Calculated properties

compound & symmetry & system & functional & remark & result \\
\hline
orthorhombic silver thioarsenate & Pmn21 & - & a photovoltaic cell's simulation (drift-diffusion, with HSE06's gap and AMSET on r2SCAN's bands) & - & cell efficiency under the laser at 405 nm 36.3 %; fill factor under the laser at 405 nm 86 %; short-circuit current per watt under the laser at 405 nm 325 mA/W; open-circuit voltage under the laser at 405 nm 1.30 V \\
orthorhombic cesium tetrathiomolybdate & Pnma & light: 405, lifetime: 1, gap: G0W0, bands: semilocal & a photovoltaic cell's simulation (drift-diffusion, with G0W0's gap and AMSET on r2SCAN's bands) & - & cell efficiency under the laser at 405 nm 0.00 % \\
orthorhombic CuP4Se4I & Cmce & light: 405, lifetime: 1, gap: HSE06, bands: semilocal, electron mobility: 5, hole mobility: 5 & a photovoltaic cell's simulation (drift-diffusion from r2SCAN+rVV10 and HSE06, with an input set by hand) & with an input set by hand & cell efficiency under the laser at 405 nm 50.9 %; open-circuit voltage under the laser at 405 nm 1.87 V; short-circuit current per watt under the laser at 405 nm 323 mA/W; fill factor under the laser at 405 nm 84 % \\
W3MoS8 & P-6m2 & - & a photovoltaic cell's simulation (drift-diffusion, with HSE06's gap and AMSET on r2SCAN's bands) & - & cell efficiency under the laser at 405 nm 23.3 %; fill factor under the laser at 405 nm 82 %; short-circuit current per watt under the laser at 405 nm 327 mA/W; open-circuit voltage under the laser at 405 nm 0.87 V \\
triclinic CuP4S3Br & P-1 & - & a photovoltaic cell's simulation (drift-diffusion, with HSE06's gap and AMSET on r2SCAN's bands) & - & cell efficiency under the laser at 405 nm 0.00 % \\
Mg3MoN4 & Pmn21 & - & a photovoltaic cell's simulation (drift-diffusion, with HSE06's gap and AMSET on r2SCAN's bands) & - & cell efficiency under the laser at 405 nm 0.00 % \\
monoclinic TiSn9O20 & C2/m & - & a photovoltaic cell's simulation (drift-diffusion, with HSE06's gap and AMSET on r2SCAN's bands) & - & cell efficiency under the laser at 405 nm 0.00 % \\